First-principles data

When Pt_Mo substitutional defect in amorphous MoN (site-averaged) is calculated with PBEsol on r2SCAN geometries (remark: not checked against measurements; a learned potential made the glass; sites were chosen for an easy hop of the host's atom), the migration energy for exchange with a neighbouring Mo vacancy is 0.67 eV.